Simulation summary

compound & symmetry & case & functional & remark & result \\
\hline
CdCl$_2$ & - & ultrathin sheet & PBE+D3(BJ) & - & lattice parameter a 3.834 angstrom; mean distance to the closest neighbouring atom 2.652 angstrom; distance between the outermost atomic planes 2.920 angstrom \\
GaS & - & ultrathin sheet, two monolayers stacked with a 180° twist, sulfur over hollow sites & HSE06@PBE & - & theoretical smallest direct gap 3.189 eV \\
FeBr$_2$ & - & ultrathin sheet, parallel bilayer, Br-on-Br stacking & rev-vdW-DF2 & - & density of states N(E) averaged over approximately E$_F$ ± 0.2 eV 0.935 states/eV per atom; spin polarization near the Fermi level -100 %; largest local magnetic moment (spin contribution) 3.451 μB; bilayer binding energy 0.163 J m⁻² \\
hexagonal Ni$_3$Co$_3$MoW & #187 & superlattice with 1/1 periodicity & r2SCAN meta-GGA & - & density of states N(E) averaged over approximately E$_F$ ± 0.4 eV 0.896 states/eV per atom \\
ScGe$_2$SbS$_5$ & - & ultrathin sheet, two monolayers stacked with a 180° twist, sulfur above deeper-lying sulfur & r2SCAN+rVV10 & - & theoretical band gap E$_g$ 0.00 eV \\
tetragonal Sn$_2$Pb$_2$Se$_2$TeS & #123 & superlattice with 3/3 periodicity & DFT (PBEsol) & - & E$_f$ -0.41 eV atom⁻¹ \\
monoclinic Si$_3$CSn$_2$ & #8 & - & MACE-MPA-0 (machine-learned potential) & - & volume per atom 19.4 Å^3/atom \\
Bi$_2$Te$_3$ & - & ultrathin sheet, parallel bilayer, Te-on-Te stacking & RPBE+D3 & - & ionization energy 5.21 eV \\
Ba2TaSnO6 & P4/mmm & - & MACE-MPA-0 (machine-learned potential) & - & volume per atom 15.0 Å^3/atom \\
FeCoB2 & Pmn21 & - & TPSS & - & density of states N(E) averaged over approximately E$_F$ ± 0.4 eV 0.623 states/eV per atom; spin polarization near the Fermi level -47.19 %; largest local magnetic moment (spin contribution) 1.328 μB \\
trigonal HgCdSTe & #156 & - & Stillinger-Weber (force field) & - & volume per atom 29.1 Å^3/atom \\
rhombohedral K$_2$SeBr$_3$Cl$_3$ & #166 & superlattice with 2/2 periodicity & SCAN & doubtful: it includes the strain energy of another functional's geometry & E$_f$ -1.22 eV atom⁻¹ \\